1. bare Cu(111), surface Cu atom (bonded to 9 Cu, and to C and Ru of the adsorbate; 0.1 Å above the adsorbate-free surface's top heavy atom; one of 2 alike) beside reacted tricarbonyl(1,3-cyclohexadiene)ruthenium (split into C8H8O2Ru (on Cu) and CO (on Cu)), coverage 1.14 per nm²: RPBE ΔSCF on r2SCAN+rVV10 geometries (remark: its lab check passed, but had no case like this; other products may be lower) Fermi-referenced Cu 2p3/2 XPS binding energy calibrated to a single measured peak 932.82 eV, XPS chemical shift of Cu 2p3/2 from the substrate component 0.01 eV